Simulation summary

According to r2SCAN, an O atom (bonded to 2 Ga and 2 Zn; 3.86 Å from the defect) at an O vacancy holding one H (charge +1; as H on metal; the missing O was bonded to 1 In, 2 Ga and 1 Zn; nearest metals Ga at 1.8 Å, Zn at 2.1 Å, In at 2.3 Å, Ga at 2.3 Å and Ga at 3.4 Å) in amorphous InGaZnO$_{4}$ (remark: such values missed their lab check; a learned potential made the glass) has a quadrupole coupling C_Q of ¹⁷O of -3.67 MHz and a field-gradient asymmetry η of 0.56.